Simulation summary

r2SCAN predicts that neutral antisite In on the Sb sublattice (next to 1 Al and 3 In) in In₃Al₃P₄Sb₂ (No. 1) (24-atom simulation cell, with respect to the elemental phases) has a formation enthalpy of 1.70 eV.